First-principles data

hexagonal GaN (gallium nitride) in P63mc, nitrogen recoil atom, wurtzite, PKA bonded to 4 Ga, 192-atom supercell at 0 K, recoil direction [0.45 -1 0.55 0.56], 32° from the direction to a bonded neighbor, impact parameter 1.0 Å with the Ga atom 1.6 Å ahead, single trajectory at a PKA energy of 15.7 eV; r²SCAN molecular dynamics; potential energy relative to the perfect crystal at 2.29 fs 1.25 eV; potential energy relative to the perfect crystal at 3.83 fs 3.64 eV; potential energy relative to the perfect crystal at 5.4 fs 6.80 eV; potential energy relative to the perfect crystal at 8.04 fs 8.46 eV; potential energy relative to the perfect crystal at 11.37 fs 6.98 eV; potential energy relative to the perfect crystal at 17.4 fs 10.64 eV